First-principles data

1. BePd2 [I4/mmm]: r2SCAN + spin-orbit coupling (remark: not checked against measurements) ρλ along the a axis at constant λ 8.73 ×10⁻¹⁶ Ω m², c-axis ρ₀λ figure of merit in the constant-mean-free-path approximation 10.1 ×10⁻¹⁶ Ω m², directionally averaged resistivity–mean free path product, constant-λ approximation 9.14 ×10⁻¹⁶ Ω m²
2. Sc3P2 [Pnma], r2SCAN-relaxed structure, b < a < c: DFT-HSE06 ρλ along the a axis at constant λ 62.0 ×10⁻¹⁶ Ω m², ρ₀λ product along b (constant mean free path approximation) 16.3 ×10⁻¹⁶ Ω m², c-axis ρ₀λ figure of merit in the constant-mean-free-path approximation 58.5 ×10⁻¹⁶ Ω m², resistivity scaling figure of merit ρλ (constant-λ approximation, from orientation-averaged σ) 31.7 ×10⁻¹⁶ Ω m²